When Co2SiO4 (Pnma) is measured, the ordered moment is 3.37 μB (olivine, single crystal, for Co, 2.5 K, Co2 site (x,1/4,z), total moment, single-crystal neutron diffraction). Calculations on olivine Co2SiO4 with r2SCAN0 yield a m_spin(Co) of 2.66 Bohr magnetons. With DFT-PBEsol, we obtain for BaZnP2O7 (space group P-1) a calculated VBM–CBM gap of 4.55 eV.